Calculated properties

substitutional W on the Al site at the Σ5(310)[001] symmetric tilt grain boundary of CsCl-type RuAl, 1.18 solute atoms per nm² | DFT-PBEsol (remark: not checked against measurements; the solute's site lies off the boundary plane) | segregation energy relative to the equivalent site in bulk RuAl (negative if bound), most stable site 0.41 eV